ordered In0.5Al0.5BO3 in R-3 by r2SCAN -> elastic stiffness constant C11 428 GPa, elastic stiffness constant C12 145 GPa, elastic stiffness constant C13 113 GPa, elastic stiffness constant C33 257 GPa, elastic stiffness constant C44 87.0 GPa, elastic stiffness constant C14 22.4 GPa
ordered CaNi2Ge0.5Si0.5 in P-3m1 by r2SCAN -> unscreened plasma energy of the conduction electrons 5.46 eV, minimum Drude plasma frequency over polarization directions 2.59 eV, first (lowest) plasmon energy 13.35 eV, plasmonic quality factor −ε_1/ε_2 at 633 nm 0.24, total solar absorptance of an opaque surface 41 %, light transmittance τ_v of a 10 nm layer 40 %
C11H10N2O2S2 in P-1 by r2SCAN+rVV10 -> formation energy from the elements -0.08 eV per atom
RbBaMoF6 in P-31c by r2SCAN+U shifted to the HSE06 gap -> n_∞ 1.52, high-frequency dielectric constant ε_∞ 2.30, index of refraction n for 589 nm light 1.53, long-wavelength birefringence 0.032, birefringence at 589 nm 0.033, Abbe no. 64
Ti5WRu6 in Immm by r2SCAN -> occupation n_3d per Ti atom 2.7, Ti 3d-band center vs. E_F (occupied states) -3.10 eV, occupation n_5d per W atom 4.8, W 5d-band center vs. E_F (occupied states) -3.93 eV, occupation n_4d per Ru atom 7.3, Ru 4d-band center vs. E_F (occupied states) -3.53 eV
YInTe2 in C2/m by r2SCAN+rVV10 shifted to the HSE06 gap -> n_∞ 3.20, high-frequency dielectric constant ε_∞ 10.2, index of refraction n for 589 nm light 4.04, long-wavelength birefringence 0.382, birefringence at 589 nm 0.933, lowest photon energy with direct absorption coefficient α_dir ≥ 1 μm⁻¹ 1.74 eV
YMgAg6 in C2/m by r2SCAN -> occupation n_4d per Y atom 2.3, Y 4d-band center vs. E_F (occupied states) -2.40 eV, occupation n_4d per Ag atom 9.8, Ag 4d-band center vs. E_F (occupied states) -5.05 eV
Na2Bi2PaSe6 in C2/m by HSE06 -> theoretical E_g^dir 2.15 eV
TaRhPd2 in P4/mmm by r2SCAN -> optical absorption per unit volume of a small spherical particle in water between 400 and 700 nm 6.5 μm²/μm³, optical absorption per unit volume of a small spherical particle in water between 700 and 1350 nm 1.8 μm²/μm³
GdBi2O4Br in P4/mmm by r2SCAN -> average volume of gadolinium atoms by Bader partitioning 14.0 Å³, average volume of bismuth atoms by Bader partitioning 20.3 Å³, average volume of oxygen atoms by Bader partitioning 13.5 Å³, average volume of bromine atoms by Bader partitioning 33.2 Å³
La3Ag4Sn4 in Immm by r2SCAN -> occupation n_5s per Sn atom 1.4, Sn 5s-band center vs. E_F (occupied states) -7.41 eV, occupation n_5p per Sn atom 3.1, Sn 5p-band center vs. E_F (occupied states) -2.12 eV
RuSbP in P21/c by r2SCAN -> reflectance trough wavelength 700 nm, minimum reflectance of the dip 37 %